Within AM05, tetragonal HfNb$_{2}$N$_{3}$ (space group P4/mmm) (at a pressure of 6 GPa) is found to have a theoretical E$_{g}$ of 0.00 eV.